First-principles data

With the study of a defect (r2SCAN, against HSE06's band edges, with one trapped carrier's self-interaction removed), we obtain for calcium substituting for scandium (CaSc) in monoclinic scandium oxide a defect's formation energy in mid-gap, under the growth that favours it of 0.28 eV.
Calculations on a fluorine interstitial ($\mathrm{F_{i}}$) in tetragonal Sn$_{2}$GeSi (No. 122) with the study of a defect (r2SCAN, against HSE06's band edges) yield a defect's formation energy in mid-gap, under the growth that favours it of 1.60 eV and an interstitial's formation energy in mid-gap, from its element of -2.63 eV.
With the study of a defect (r2SCAN, against HSE06's band edges, with one trapped carrier's self-interaction removed), we obtain for calcium substituting for yttrium (CaY) in α-yttrium disilicate a defect's formation energy in mid-gap, under the growth that favours it of -0.75 eV.
With the study of a defect (r2SCAN+rVV10, against HSE06's band edges, with one trapped carrier's self-interaction removed), we obtain for Ag on Zn's site in Zn5Te4Se (P3m1) a defect's formation energy in mid-gap, under the growth that favours it of 0.28 eV.
With the study of a defect (r2SCAN+rVV10, against HSE06's band edges), we obtain for K on Sb's site in Sb16Se21S3 (P-1) a defect's formation energy in mid-gap, under the growth that favours it of 0.46 eV.
Calculations on P on S's site in SO2F2 (P41212) with the study of a defect (r2SCAN+rVV10, against HSE06's band edges) yield a defect's formation energy in mid-gap, under the growth that favours it of 1.36 eV.
With the study of a defect (r2SCAN, against HSE06's band edges, with one trapped carrier's self-interaction removed), we obtain for a magnesium interstitial ($\mathrm{Mg_{i}}$) in rhombohedral GaAl$_{3}$O$_{6}$ (No. 148) a defect's formation energy in mid-gap, under the growth that favours it of 3.50 eV and an interstitial's formation energy in mid-gap, from its element of 0.47 eV.
With the study of a defect (r2SCAN, against HSE06's band edges), we obtain for Cr on In's site in Cu2ZnIn2S5 (Cm) a defect's formation energy in mid-gap, under the growth that favours it of 0.97 eV.
With the study of a defect (r2SCAN, against HSE06's band edges), we obtain for interstitial P in pyrochlore Sc2Si2O7 (Fd-3m) a defect's formation energy in mid-gap, under the growth that favours it of 6.29 eV and an interstitial's formation energy in mid-gap, from its element of 6.29 eV.
With the study of a defect (r2SCAN+rVV10, against HSE06's band edges), we obtain for a sulfur interstitial ($\mathrm{S_{i}}$) in rhombohedral CdIn$_{4}$As$_{4}$Se (No. 160) a defect's formation energy in mid-gap, under the growth that favours it of 1.93 eV and an interstitial's formation energy in mid-gap, from its element of 1.04 eV.
With the study of a defect (r2SCAN, against HSE06's band edges), we obtain for interstitial H in Cu2HgSnS4 (I-42m) a defect's formation energy in mid-gap, under the growth that favours it of 1.15 eV.
Calculations on a magnesium self-interstitial ($\mathrm{Mg_{i}}$) in trigonal Ca$_{2}$MgO$_{3}$ (No. 164) with the study of a defect (r2SCAN, against HSE06's band edges, with one trapped carrier's self-interaction removed) yield a defect's formation energy in mid-gap, under the growth that favours it of 1.62 eV and an interstitial's formation energy in mid-gap, from its element of 1.62 eV.